Simulation summary

- KAgPuS3 [Cmcm, No. 63]: r2SCAN+rVV10 shifted to the HSE06 gap calculated onset above band gap 0.27 eV, onset of direct absorption at 10 per μm 1.81 eV, efficiency of an ideal solar cell 0.5 μm thick by direct absorption 23.9 %
- Li4NiTaO6 [C2, No. 5]: r2SCAN+U shifted to the HSE06 gap calculated onset above band gap 0.25 eV, onset of direct absorption at 10 per μm 3.24 eV, direct absorption at 589 nm 0.00 per μm, efficiency of an ideal solar cell 0.5 μm thick by direct absorption 6.4 %
- Sr3Zn2O4Cl2 [I4/mmm, No. 139]: r2SCAN shifted to the HSE06 gap calculated onset above band gap 1.80 eV, onset of direct absorption at 10 per μm 4.66 eV, direct absorption at 589 nm 0.00 per μm, efficiency of an ideal solar cell 0.5 μm thick by direct absorption 0.5 %
- Li2Ga2Te3Se [C2, No. 5]: r2SCAN+rVV10 shifted to the HSE06 gap calculated onset above band gap 0.14 eV, onset of direct absorption at 10 per μm 3.02 eV, direct absorption at 589 nm 0.00 per μm, efficiency of an ideal solar cell 0.5 μm thick by direct absorption 7.2 %